r²SCAN predicts that the fcc Rh Σ7(321)[-111] symmetric tilt GB with W solute (solute coverage 1.23 atoms/nm²) (remark: this method missed its lab check; the solute's site lies off the boundary plane) has a minimum segregation energy over all sites, relative to the most stable bulk Rh site (negative if bound) of -0.01 eV.